Simulation summary

r2SCAN+rVV10 with PBEsol's Born charges and ε∞ predicts that perovskite-type SrTiO<sub>3</sub> ((111) film at -0.5% biaxial strain, space group P-1, pseudocubic axes a ≤ b ≤ c, single domain at 0 K and fixed strain) (remark: this method missed its lab check; a very soft mode makes the permittivity uncertain normal to the film; functionals disagree over twofold along one direction; functionals disagree on whether it's polar; its symmetry isn't settled; omits the quantum motion that keeps real SrTiO3 non-polar) has a lower bound on the mean static permittivity of 1700, a lower bound on the static permittivity normal to the film of 2300, a lower bound on the static permittivity along a of 1800, a lower bound on the static permittivity along b of 1900 and a lower bound on the static permittivity along c of 1400. GGA-PBEsol gives TiO<sub>2</sub> (rutile) ((111) film clamped to the lattice of RhO2, space group C2/m, the ideal rutile cell's axes a ≤ b, single domain at 0 K and fixed strain) (remark: the same calculation in r2SCAN+rVV10 missed its lab check; a very soft mode makes the permittivity uncertain normal to the film; its symmetry isn't settled; undoped rutile TiO2 comes out much too soft) a lower bound on the mean static permittivity of 260, a lower bound on the static permittivity normal to the film of 350, an ε<sub>s</sub> along a of 139, a zero-frequency dielectric constant for E ∥ b of 139 and a lower bound on the static permittivity along c of 520.